DFT results

- Al2Cu4NbTi [Pmm2]: PBEsol resistivity at 300 K 42.7 μΩ cm
- Al2CuPt [Pmmm]: optB88-vdW density of states within about 0.2 eV of the Fermi level 0.295 states/eV per atom, mean Fermi velocity 8.046 10⁵ m/s
- Ni2PtZn [I-4m2]: MACE-MPA-0 (machine-learned potential) energy of formation -0.23 eV per atom
- Cu2InAlSe3S [P1]: PET-MAD-S 1.6 (machine-learned potential) volume 22.2 Å³ per atom